DFT results

With vdW-DF3-opt2, we obtain for ordered ZnGa1.5Al1.5(010) surface (Immm, #71) (9.9 Å thick layer) (remark: doubtful: it includes the strain energy of another functional's geometry) a specific surface energy of 0.8 J m⁻².

Calculations on a substitutional As impurity at the Sn site (As(Sn)) in ordered Ta0.5Nb0.5Sn2 (I4/mcm, #140) (substitution level 1/16) with PBEsol+SOC yield a density of electronic states g(E) within roughly 0.4 eV on either side of the Fermi level of 0.570 states/eV per atom.

Calculations on Sr2CaBN3 (P4/mmm) with GW (G0W0@r²SCAN) yield a calculated lowest direct bandgap of 1.782 eV.

With HISS, we obtain for AgAsO3(110) surface (C2/m, #12) (16.3 Å thick layer) an E_vac − E_VBM of 7.7 eV.

With PET-OMat-S (machine-learned potential), we obtain for a neutral Ga interstitial in Ba2In3Ga4Sn (P-4m2) (30-atom cell, from the pure elements) a ΔEf of 1.5 eV.

With HSE06, we obtain for Ir2In3(0001) surface (P-3m1, #164) (16.5 Å thick layer) a work function φ of 4.3 eV.

With HSE06+D3(BJ), we obtain for a neutral Se self-interstitial (Se(i)) in HfZr3S4Se4 (P1, #1) (24-site supercell) a calculated largest energy gap near the Fermi level of 0.963 eV and a calculated highest occupied to lowest unoccupied eigenvalue gap of 0.963 eV.

Calculations on TaSn2S3Se3 (P3m1, #156) with r²SCAN+D3(BJ) yield a density of electronic states g(E) within roughly 0.4 eV on either side of the Fermi level of 0.232 states/eV per atom.

Calculations on the (001) surface of Mo5Al3 (I4/mcm) (8.8 Å film) with PBEsol yield a calculated band gap of 0.0 eV.

With PBEsol, we obtain for the (001) surface of Ni5Cu4 (I4/mmm) (7.0 Å film) a density of electronic states g(E) within roughly 0.2 eV on either side of the Fermi level of 1.250 states/eV per atom, a spin polarization near EF of -64.53 % and a largest on-site spin moment of 0.594 μB.

Calculations on Fe2Co5PtNi4 (P-1, #2) with r2SCAN yield a volumetric mass density of 10.21 g cm⁻³, an average nearest-neighbor distance of 2.456 Å, a unit cell dimension a of 5.027 Å, a cell length b of 5.583 Å, a unit-cell edge length c of 5.665 Å and a mean Pt–neighbor distance (12 nearest neighbors) of 2.546 Å.

With PBEsol, we obtain for In5Te2Se2S(11-20) surface (R3m, #160) (4.2 Å thick layer) a work function φ of 4.6 eV.

Calculations on Ti3TaNb(110) surface (C2/m, #12) (12.8 Å thick layer) with HISS yield a density of electronic states g(E) within roughly 0.2 eV on either side of the Fermi level of 0.895 states/eV per atom.

Experimentally, MnP4 (monoclinic 8-layer (8L), C2/c) has a band gap of 0.28 eV (single crystal, thermal gap, twice the resistivity activation energy, resistivity vs temperature). With HSE06, we obtain for γ-MnP4 a calculated largest energy gap near the Fermi level of 1.741 eV and a calculated highest occupied to lowest unoccupied eigenvalue gap of 1.741 eV.

Calculations on LiFeTi2O6 (R3, #146) with r2SCAN (remark: not the ground state) yield a mean atomic volume of 10 Å^3/atom.

With HSE06, we obtain for V2Pd5(110) surface (C2/c, #15) (8.7 Å thick layer) a calculated band gap of 0.0 eV.

Calculations on a neutral Ni vacancy defect (v(Ni)) in NiAl7 (Fm-3m, #225) (64-site supercell) with BEEF-vdW (remark: doubtful) yield a density of electronic states g(E) within roughly 0.4 eV on either side of the Fermi level of 0.456 states/eV per atom.

With HISS, we obtain for Ca3RhCu(001) surface (Pmmn, #59) (12.9 Å thick layer) (remark: doubtful: it includes the strain energy of another functional's geometry) a specific surface energy of 0.5 J m⁻².

Calculations on a neutral Zn vacancy defect (v(Zn)) (site 2 of 2) in NiCu7Zn4 (P-1, #2) (24-atom supercell, referenced to the pure elements) with PET-OMat-S (machine-learned potential) yield a ΔEf of 1.2 eV.

Calculations on a neutral Pd vacancy defect (v(Pd)) (next to 3 Ag, 3 Cu and 6 Pd) in Pd3AgCu2 (P-3m1, #164) (54-atom supercell, referenced to the pure elements) with PET-MAD-S 1.6 (machine-learned potential) yield a ΔEf of 1.5 eV.

With HSE06, we obtain for ordered Ga0.4Al0.6Sb (I-4m2, #119) a mean atomic volume of 29 Å^3/atom.

With PBEsol, we obtain for a neutral P vacancy (site 1 of 2) in Na2CaP2O7 (P-1) (48-atom cell, from the pure elements) a ΔEf of 15.4 eV.

With vdW-DF-C09, we obtain for a neutral Au vacancy in Y4AuGaO (P21/m) (28-atom cell, from the pure elements) (remark: doubtful: it includes the strain energy of another functional's geometry) a ΔEf of 3.1 eV.

With r2SCAN, we obtain for In substituting for Ca (site 3 of 3) in breyite (CaSiO3) (P-1) (1 in 6) a net spin magnetization integrated over the cell of 1 μB.